{"formula": "(2 1 1)-oriented zirconium oxide sulfide surface", "sg": "P2₁3", "xc": "r2SCAN", "surface formation energy [J m⁻²]": 1.10}